* Ga4AlN2As3 in #160, biaxially strained by -0.5% in the (0001) plane: HSE06 calculated band gap 0.0 eV
* cesium tetrafluoroaurate(III) in #71: PBEsol (remark: doubtful: two programs disagree under PBEsol) calculated band gap 2.6 eV
* CaZnPN in #129, lattice parameters set to CaNiPN values: HSE03 calculated band gap 0.0 eV
* YScC in #10: PBEsol calculated band gap 0.0 eV